When MgCd4O5 (R3m, rhombohedral) is calculated with MACE-MPA-0 (machine-learned potential), the bulk modulus is 92 GPa.

When CoNiF4 (P21/c, monoclinic) (-2.25% [010] uniaxial strain) is calculated with DFT (PBEsol), the volume is 11.0 Å³/atom.

When Au2ZnSnS4 (I-42m, tetragonal) is calculated with LDA+U, the volume is 21.4 Å³/atom.

When TaMo3Se8 (Imm2, orthorhombic) (-0.5% (010) biaxial strain) is calculated with DFT (PBE) (remark: doubtful), the density of states within about 0.4 eV of the Fermi level is 0.272 states/eV per atom.